First-principles data

1. Hf₃Mg in I4/mmm: DFT (r2SCAN) resistivity–mean free path product along the worst axis 30.4 ×10⁻¹⁶ Ω m²
2. AmGd₃S₆ in P2₁/m: DFT (r2SCAN) site-resolved magnetic moment (Am) 5.94 Bohr magnetons